Q: What does PBEsol on rescaled r2SCAN geometries give for the Mo-O pair (Mo on Al's site and interstitial O) in aluminum (Fm-3m, #225) (108-site supercell) (remark: not checked against measurements; takes r2SCAN's k-mesh correction, which is too large for this functional; may not be converged with the k-mesh)?
A: The E_b of the most stable configuration found (E_b > 0 for attraction) is 0.088 eV.